Computed values

α-cristobalite SiO2(101) with a surface Si-H density of 4.9 nm⁻², MoCl5 adsorbed, 1.63 nm² periodic slab model; HSE06-D3(BJ)//r²SCAN+rVV10 (remark: not checked against measurements); molecular ΔE_ads (negative for binding): -0.64 eV
process SnCl2(NH2)2(g) + e⁻ → SnCl(NH2)2(g) + Cl⁺(g) + 2e⁻; r²SCAN-D4//ωB97X-D3(BJ) (remark: not checked against measurements); thermodynamic threshold (T = 0 K): 16.67 eV
O adatom on a bare rutile-TiO2(110) slab, coverage of 0.87 × 10¹⁴ cm⁻²; ωB97M-V//r²SCAN+rVV10 (remark: not checked against measurements; depends on the slab's thickness); electronic adsorption energy ΔE_ads, exothermic negative: -1.76 eV; E_ad referenced to 0.5 O2: 0.91 eV
gas-phase reaction Zn(C2H5)(hfac) → ZnH(hfac) + C2H4, hfac: hexafluoroacetylacetonate; r²SCAN-D4//PBE0-D3(BJ) (remark: the same calculation in ωB97M-V missed its lab check); reaction enthalpy at 298 K: 106.1 kJ mol⁻¹
substitutional B on the Si site 4.6 Å below the Si/Ti-terminated C54-TiSi2(131) surface, a < b < c setting; rev-vdW-DF2; B z-coordinate relative to the top atoms of the clean slab (positive towards vacuum): -4.60 angstrom; off-site displacement of B: 0.04 angstrom; minimum B–Si interatomic distance: 2.31 angstrom; minimum B–Ti interatomic distance: 2.48 angstrom; B Bader charge: -0.84 e; maximum relaxation distance of any host atom: 0.22 angstrom
electron-induced dipolar dissociation of gaseous CF3CH2OCF2CHF2 into F⁻ and CHF2CFOCH2CF3⁺, parent molecule: 1,1,2,2-tetrafluoroethyl 2,2,2-trifluoroethyl ether; PBE0-D3(BJ)//ωB97X-D3(BJ) (remark: not checked against measurements); thermodynamic threshold (T = 0 K): 9.46 eV
InGaZnO4 quenched into the amorphous state at 270 K ps⁻¹, O atom (bonded to 1 Ga and 3 Zn; 3.86 Å from the defect) at an O vacancy holding one H (charge +1; as H on metal; the missing O was bonded to 2 In and 2 Ga; nearest metals Ga at 1.8 Å, In at 2.1 Å, Ga at 2.3 Å, In at 2.5 Å and In at 3.6 Å); r2SCAN (remark: not checked against measurements; a learned potential made the glass; without the cell's charged background, about 0.2 eV higher per unit of positive charge; with the core hole its sign may differ); ΔE_B(O 1s, initial state) with respect to the pristine-film O average: 0.53 eV; O 1s binding energy shift in the initial-state approximation, relative to the same atom without the defect: 0.16 eV
gas-phase reaction YCp2(CF3) → YCp2 + CF3; PBE0-D3(BJ); d(Y-C) to the leaving ligand in the reactant: 2.413 angstrom; total Wiberg-Mayer bond order to the dissociating ligand: 0.54; relaxed force constant (1/compliance constant) of the scissile bond: 130 N/m; Σq_Bader over the atoms of the leaving ligand, reactant state: -0.78 e; non-ZPE-corrected dissociation energy to fragments in their unrelaxed geometries: 457 kJ mol⁻¹